{"compound": "Zr5Zn4Ga", "space_group": "P4/mmm", "method": "DFT (r2SCAN)", "resistivity times mean free path along worst axis [×10⁻¹⁶ Ω m²]": 33.7}
{"compound": "La2AlGe", "space_group": "P2_1/m", "method": "DFT (r2SCAN)", "resistivity times mean free path along worst axis [×10⁻¹⁶ Ω m²]": 242}
{"compound": "Y2Ni3CuSi4", "space_group": "P-4m2", "method": "DFT (r2SCAN)", "resistivity times mean free path along worst axis [×10⁻¹⁶ Ω m²]": 18.1}
{"compound": "Ni5Ga4Al", "space_group": "P4/mmm", "method": "DFT (r2SCAN)", "resistivity times mean free path along worst axis [×10⁻¹⁶ Ω m²]": 8.24}
{"compound": "Sr3Ca6Mg", "space_group": "P2_1/m", "method": "DFT (r2SCAN)", "resistivity times mean free path along worst axis [×10⁻¹⁶ Ω m²]": 26.9}
{"compound": "TaVSe3", "space_group": "C2/m", "method": "r²SCAN+rVV10", "resistivity times mean free path along worst axis [×10⁻¹⁶ Ω m²]": 261}
{"compound": "Y5SiBi4", "space_group": "I4/m", "method": "r²SCAN+rVV10", "resistivity times mean free path along worst axis [×10⁻¹⁶ Ω m²]": 37.1}
{"compound": "Y2AuAl2", "space_group": "C2/m", "method": "DFT (r2SCAN)", "resistivity times mean free path along worst axis [×10⁻¹⁶ Ω m²]": 43.9}